{"compound": "As₂Se₃ (arsenic selenide)", "space_group": "C2/m, #12", "system": "+2% uniaxial strain along [010], other dimensions held", "method": "r2SCAN+D3(BJ)", "strain energy [meV atom⁻¹]": 3.120, "axial stress under uniaxial loading (tensile positive) [GPa]": 2.113}
{"compound": "FeCo₂Ga₄", "space_group": "I4/mmm, #139", "system": "-2.4% biaxial strain in the (001) plane", "method": "PET-OMat-S (machine-learned potential)", "strain energy [meV atom⁻¹]": 8.687, "mean in-plane stress (negative in compression) [GPa]": -4.188}
{"compound": "InGaZnO₄ (IGZO)", "space_group": "R3m, #160", "system": "-1.5% biaxial strain in the (11-20) plane", "method": "DFT (PBEsol)", "strain energy [meV atom⁻¹]": 4.059, "mean in-plane stress (negative in compression) [GPa]": -3.512}
{"compound": "HgAsSb", "space_group": "P3m1", "system": "+1% biaxial strain in the (0001) plane", "method": "mBEEF", "remark": "doubtful", "strain energy [meV atom⁻¹]": 0.513}